Calculated properties

When Al₃In₃P₂Sb₃As (space group P1, #1) is calculated with HSE06, the calculated band gap is 1.10 eV. When MnAg5 (space group Cmmm) is calculated with HSE06, the calculated band gap is 0.00 eV. We ran HISS on MgTiF6 (space group R-3) and found that its calculated band gap is 8.04 eV. When C₈H₁₀N₂O₆ (space group P1, #1) is calculated with HSE06+D3(BJ), the calculated band gap is 4.41 eV. We ran HSE03 on Ga₂Pt₄CdMg (space group Cmmm, #65) and found that its calculated band gap is 0.00 eV. We ran optPBE-vdW on MoZrSnSe₆ (space group P3m1, #156) and found that its calculated band gap is 0.00 eV. When MoSnSe₄ (space group C2/m, #12) is calculated with HSE06, the calculated band gap is 0.00 eV. We ran HSE06 on Au6In2Ge (space group C2/m) and found that its calculated band gap is 0.00 eV. When C₄H₄O₂ (space group P2₁, #4) is calculated with GW (G0W0@PBEsol), the calculated band gap is 6.82 eV. When Cu3NbTe4 (space group I-42m) is calculated with M05-2X (remark: doubtful), the calculated band gap is 2.90 eV. When C8H2Cl4O4 (space group C2/m) (at 1.5 GPa) is calculated with GW (G0W0@PBEsol), the calculated band gap is 5.56 eV. We ran optB86b-vdW on Pb₃Ir₄FeLa₂ (space group P-4m2, #115) and found that its calculated band gap is 0.00 eV. We ran HSE06 on In₂LiAgTe₄ (space group Aem2, #39) and found that its calculated band gap is 0.77 eV. When Ge₂As₂Te₅ (space group P-3m1, #164) (+1.5% uniaxial strain along [0001], other dimensions held) is calculated with HSE06, the calculated band gap is 0.61 eV. We ran r2SCAN on Mg2ZrTiO6 (space group R3) (+2% biaxial strain in the (11-20) plane) and found that its calculated band gap is 4.00 eV. When Ti₄B₂SnPb (space group P2/m, #10) (on the lattice of Ti4C2SnPb) is calculated with HSE06, the calculated band gap is 0.00 eV. When ZrS2 (P-3m1) is measured, the band gap is 1.82 eV. We ran OFR2 on ZrS₂ (space group R-3m, #166) and found that its calculated band gap is 0.86 eV. When C3H5NTe2 (space group P-1) (on the lattice of C3H5NSe2) is calculated with DD-r2SCANH, the calculated band gap is 2.61 eV. When Ni₅PtFeMn (space group Amm2, #38) (+3% uniaxial strain along [100], other dimensions held) is calculated with HSE06, the calculated band gap is 0.00 eV. We ran HSE06 on CdMg₂Se₂Te (space group Cmc2₁, #36) and found that its calculated band gap is 2.77 eV. As measured, unstrained YSi2 (phase not stated) has a band gap of 0 eV (metallic, no gap). When ThSi2-type YSi₂ (space group I4₁/amd, #141) (+1% biaxial strain in the (110) plane, other dimensions held) is calculated with HSE06, the calculated band gap is 0.00 eV. When SnCdCu₂S₂Se₂ (space group Pc, #7) is calculated with GW (G0W0@r2SCAN), the calculated band gap is 0.36 eV. When YCa₂SbO₆ (space group Fm-3m, #225) is calculated with BLYP, the calculated band gap is 3.60 eV. We ran vdW-DF-cx on VS2 (space group R3m) (on the lattice of TaS2) and found that its calculated band gap is 0.00 eV. When Cu₃Ni₂Co₂ (space group Imm2, #44) (at 8 GPa) is calculated with r2SCAN, the calculated band gap is 0.00 eV. When Ba3FeSn2O9 (space group P-3m1) (+1.6% uniaxial strain along [11-20], other dimensions held) is calculated with PBEsol+DMFT, the calculated band gap is 0.00 eV. When NbTiSb (space group P4/nmm, #129) is calculated with HISS, the calculated band gap is 0.00 eV. When Ca2Co3As4 (space group P4mm) is calculated with PBEsol, the calculated band gap is 0.00 eV. When WTl₆O₁₂ (space group R-3, #148) (+4.5% shear strain between [11-20] and [0001]) is calculated with PBEsol, the calculated band gap is 0.21 eV. When ZrSe₂O₆ (space group P-3m1, #164) (+1.5% biaxial strain in the (0001) plane) is calculated with HSE06+D3 (remark: doubtful: it relaxed to a cell whose proportions differ from the given one's by over 8%), the calculated band gap is 5.47 eV. We ran MN15-L on Al₆PtCoNb₄ (space group P-3m1, #164) and found that its calculated band gap is 0.00 eV. We ran r2SCAN on SnBi₂PtO₆ (space group R3, #146) and found that its calculated band gap is 0.00 eV.